Q: What does SCAN give for the (110) face of Ge (H-terminated 6.0 Å slab) (remark: doubtful: it includes the strain energy of another functional's geometry)?
A: The excess energy per unit surface area vs. the bulk and free H2 molecules is 0.380 J m-2.

Q: What does rVV10 give for a neutral Te vacancy (site 1 of 3) in VMoSTe3 (P3m1) (24-atom cell)?
A: The density of electronic states g(E) within roughly 0.4 eV on either side of the Fermi level is 0.463 states/eV per atom, the total spin magnetic moment of the cell is 0.082 Bohr magnetons and the maximum site-projected spin moment is 0.313 Bohr magnetons.

Task: estimate the r2SCAN meta-GGA result for the (110) surface of ThPdSn (F-43m) (11.9 Å film).
Answer: work function Φ 3.50 eV

Task: estimate the DFT (PBE) result for a N atom occupying a S lattice site (N(S)) in Li4SSe (No. 166) (1/4 substitution).
Answer: unit-cell edge length a 4.081 Å, c lattice constant 19.82 Å, avg. dopant–NN distance (8 neighbors) 2.284 Å and relative variation of the volume per atom -5.024 %

Q: What does DFT (PBE) give for a neutral C vacancy (site 1 of 4) in C2Si (P3m1) (under -1.2% of biaxial strain in the (0001) plane ({111} on the underlying cubic axes), 24-atom cell, Si-rich)?
A: The energy of formation is 1.83 eV.

Task: estimate the optB88-vdW result for BiSbTe3 (P2/m) (remark: doubtful: it includes the strain energy of another functional's geometry).
Answer: ΔE_f -0.16 eV/atom

Q: What does DFT (PBE) give for the (11-20) face of InBP2 (No. 160) (film 5.5 angstroms in thickness)?
A: The IP is 4.20 eV.

Q: What does DFT (PBEsol) give for the (110) face of zircon (ZrSiO4) (film 7.0 angstroms in thickness)?
A: The average nearest-neighbor distance ⟨d_NN⟩ is 1.725 Å, the film thickness t from the outermost nuclear positions is 6.556 Å and the minimum interatomic distance is 1.632 Å.

Q: What does r2SCAN meta-GGA give for the (0001) face of Re (No. 194) (film 15.7 angstroms in thickness) (remark: doubtful: it includes the strain energy of another functional's geometry)?
A: The γ_surf is 2.84 J m-2.

Task: estimate the HSE06@PBE result for the (0001) face of α-quartz GeO2 (film 7.6 angstroms in thickness).
Answer: IP 9.63 eV

Task: estimate the DFT (PBEsol) result for a 2D slab of WMoS3Te (remark: doubtful).
Answer: IP 5.95 eV

Q: What does rSCAN give for a 2D slab of ZnPbCl6?
A: The electron affinity χ is 6.30 eV.

Q: What does r2SCAN+rVV10 give for the (100) face of LiFeP (No. 129) (film 9.1 angstroms in thickness) (remark: doubtful)?
A: The density of electronic states g(E) within roughly 0.2 eV on either side of the Fermi level is 0.545 states/eV per atom.

Task: estimate the PET-MAD-S 1.6+D3(BJ) (machine-learned potential) result for the (010) face of Ag2GeS3 (No. 36) (film 7.0 angstroms in thickness).
Answer: γ_surf 0.40 J m-2

Q: What does DFT (PBE) give for Li9Si4 (P63/mmc)?
A: The ΔE_f is -0.25 eV/atom.

Task: estimate the DFT-LDA result for cubic WO3.
Answer: calculated band-gap energy 0.52 eV
When WO3 (P21/c) is measured, the band gap is 2.7 eV.

Q: What does r2SCAN meta-GGA give for ZnRh2O4 (No. 227) (remark: doubtful: it includes the strain energy of another functional's geometry)?
A: The ΔE_f is -1.17 eV/atom.

Q: What does r2SCAN meta-GGA give for the (11-20) face of Ge4Si3C (No. 156) (film 7.5 angstroms in thickness)?
A: The average nearest-neighbor distance ⟨d_NN⟩ is 2.197 Å, the film thickness t from the outermost nuclear positions is 6.757 Å and the minimum interatomic distance is 1.843 Å.

Task: estimate the DFT (PBEsol) result for Nb substituting for Mo (next to 6 Si and 6 Ti) in ZrTi3Mo4Si8 (C2) (1 in 8).
Answer: density of electronic states g(E) within roughly 0.4 eV on either side of the Fermi level 0.596 states/eV per atom

Task: estimate the DFT (PBE) result for In2ScAlN4 (P2/m).
Answer: V/N 11.6 Å^3/atom

Task: estimate the GFN1-xTB (tight binding) result for In7P2As5 (No. 160).
Answer: second-order elastic constant C44 13.16 GPa, isotropic Poisson ratio (VRH) 0.374 and empirical Vickers hardness estimate 2.358 GPa

Task: estimate the DFT (PBEsol) result for the (11-20) face of FeRh2Ni (No. 187) (film 7.8 angstroms in thickness) (remark: doubtful).
Answer: work function Φ 4.62 eV

Q: What does PBE0@PBE give for ZnCl2 (I-42d)?
A: The calculated widest gap in the density of states around E_F is 6.427 eV and the calculated E_gap (HOMO-LUMO) is 6.427 eV.

Task: estimate the r2SCAN+rVV10 result for ScLaBiFeO6 (No. 146) (remark: not the ground state).
Answer: ΔE_f -2.69 eV/atom